DFT results

Within r2SCAN, a Cu-on-Cd substitution in CdTe (charge -1, atom: Cd with 4 Te at 2.82 to 2.86 Å, 4.5 Å from the defect) is found to have a net Bader charge on Cd in the ground state of 0.60 e and a defect-induced change in the Bader charge on cadmium of -0.01 e.